Simulation summary

Task: estimate the Boltzmann equation in r2SCAN+U result for monoclinic Ni4VO4(PO4)F2 (space group No. 4).
Answer: relative coherence contribution to the lattice thermal conductivity at 300 K (r2SCAN+U) 7 % and mean relative phonon linewidth at 300 K (r2SCAN+U) 1.7 %

Task: estimate the Boltzmann equation in r2SCAN+U result for orthorhombic strontium copper oxide (Sr3Cu2O5) (space group No. 71).
Answer: relative coherence contribution to the lattice thermal conductivity at 300 K (r2SCAN+U) 6 % and mean relative phonon linewidth at 300 K (r2SCAN+U) 2.3 %

Q: What does Boltzmann equation in r2SCAN+U give for triclinic hafnium molybdenum oxide (Hf2MoO6) (space group No. 2)?
A: The relative coherence contribution to the lattice thermal conductivity at 300 K (r2SCAN+U) is 2 % and the mean relative phonon linewidth at 300 K (r2SCAN+U) is 1.3 %.

Q: What does Boltzmann equation in r2SCAN+U give for orthorhombic strontium copper oxide (SrCu10O6) (space group No. 21)?
A: The relative coherence contribution to the lattice thermal conductivity at 300 K (r2SCAN+U) is 21 %, the ratio of maximum to minimum directional lattice thermal conductivity at 300 K from the Boltzmann transport equation with r2SCAN+U is 1.87, the r2SCAN+U BTE phonon thermal conductivity κ_ph in the direction of poorest heat conduction at 300 K is 1.00 W/mK, the mean relative phonon linewidth at 300 K (r2SCAN+U) is 3.6 % and the average lattice thermal conductivity at 300 K from the Boltzmann transport equation with r2SCAN+U is 1.52 W/mK.